Calculated properties

[r²SCAN] Ni12Li2Si7 (No. 174), (20-21) slab, without spin polarization: surface energy = 1.7 J/m2
[derived from the Bethe-Salpeter equation (on r2SCAN's bands, from G0W0's gap), with any spin-orbit correction] C-type Sc2O3: photon energy of the first bright exciton, with its try's spin-orbit shift = 6.23 eV
[G0W0 with the Wannier-Mott model (from r2SCAN)] In2MgGeN4 (No. 31) (remark: with the binding by the Wannier-Mott model): calculated optical gap by G0W0 and the Bethe-Salpeter equation = 2.31 eV, energy of the lowest direct exciton by G0W0 and the Bethe-Salpeter equation = 2.31 eV
[r²SCAN] Y2O2Te (No. 139): calculated Kane energy of the transition across the least direct gap = 7.49 eV
[r²SCAN] BiAg2Y5 (No. 140), (001) slab: surface energy = 0.9 J/m2
[PBEsol] PdBaSi (No. 198): shear modulus = 26 GPa, Young's modulus = 69 GPa
[HSE06] Y4Ba3O9 (No. 146): static dielectric constant = 23
[r2SCAN+U] Gd3CuO6 (P-1), temperature: 300, grain: 50 (remark: without scattering by spins): lattice thermal conductivity in its best direction at 300 K by the Boltzmann equation in r2SCAN+U = 4.12 W/(m K), mean lattice thermal conductivity with one isotope of each element at 300 K by the Boltzmann equation in r2SCAN+U = 3.71 W/(m K), lattice thermal conductivity along a at 300 K by the Boltzmann equation in r2SCAN+U = 4.02 W/(m K), lattice thermal conductivity along b at 300 K by the Boltzmann equation in r2SCAN+U = 3.97 W/(m K), lattice thermal conductivity along c at 300 K by the Boltzmann equation in r2SCAN+U = 3.16 W/(m K)
[r2SCAN+rVV10] C36 Ni2Mg: resistivity times mean free path = 13.4 10⁻¹⁶ Ω m², resistivity times mean free path, along the best axis = 11.0 10⁻¹⁶ Ω m², resistivity times mean free path, along the worst axis = 23.9 10⁻¹⁶ Ω m², spin polarisation of the current, negative for the minority spin = 10 %
[HSE06] PdRb3O2 (No. 58): calculated least direct gap = 1.89 eV
[HSE06] pyrochlore Ti2Sm2O7: density = 6.35 g/cm³, energy above competing phases = 24 meV/atom
[PBEsol] Sn2Ta (No. 70): resistivity at 300 K of a square wire 8 nm wide = 63.2 μΩ cm
[vdW-DF-cx] SiSe (Cmc21): net magnetic moment = 0.0 μB/atom
[HSE06 with spin-orbit coupling] Na2KSb (No. 225): excess of the least direct gap over the band gap by HSE06 with spin-orbit coupling = 0.00 eV, narrowing of HSE06's band gap by spin-orbit coupling = 0.19 eV
[derived from AMSET without the carriers' screening of phonons (r2SCAN's bands fitted to HSE06's, with spin-orbit coupling), and from the phonons' Boltzmann equation (r2SCAN+rVV10)] MgZn4Te5 (P3m1): peak figure of merit with electrons at 900 K for the lattice scaled from 300 K = 0.24
[r²SCAN] Sc2Si3 (No. 43): formation energy = -0.6 eV/atom
[r²SCAN] Li2ZnF4 (C2/m), (100) surface: ionization energy = 8.2 eV
[r²SCAN] Sc2AlSi2 (P4/mbm), (211) surface: surface energy = 1.4 J/m2
[phonons alone in r2SCAN, at 300 K] AuCu3-type Pd3Y: mean free path of electrons at 300 K = 26.4 nm
[r²SCAN] Sr2BiRhO6 (C2/m), (31-1) surface: surface energy = 1.0 J/m2
[r²SCAN] BaVTeO6 (P-31c): volume = 15 Å³/atom
[r2SCAN+U] MoCu2O5 (No. 12) (remark: the magnetic order is undecided): largest atomic moment = 0.70 μB, magnetisation = 0.11 T, lead of parallel spins over the best other order = -6 meV per magnetic atom
[Boltzmann equation in the hybrid HSE06] AlIn2N3 (No. 36): share of the lattice thermal conductivity that is tunnelling between modes at 300 K by the Boltzmann equation in HSE06 = 0.16 %, ratio of the best direction's lattice thermal conductivity to the worst's at 300 K by the Boltzmann equation in HSE06 = 1.18, lattice thermal conductivity in its worst direction at 300 K by the Boltzmann equation in HSE06 = 47.77 W/(m K), mean width of the phonons, as a share of their frequency, in HSE06 at 300 K = 0.4 %, mean lattice thermal conductivity in HSE06 at 300 K = 52.81 W/(m K)
[AMSET (on HSE06's bands)] ordered CdSe0.8S0.2 (No. 156): mobility of electrons in the photodiode = 348.1 cm²/(V s), mobility of holes in the photodiode = 27.8 cm²/(V s)